DFT results

HSE06 hybrid DFT gives cadmium mercury selenide (Cd3HgSe4) in Pm-3m, #221 a calculated E_gap of 0.00 eV.
r2SCAN+rVV10 gives SiSSe in Ima2, #46 a hole conductivity effective mass (directional harmonic mean) of 1.560 m0.